DFT results

Q: What does HSE06 give for Zn2Pt2La (P4/mmm, no. 123)?
A: The DOS within ~0.2 eV of E_F is 0.389 states/eV per atom.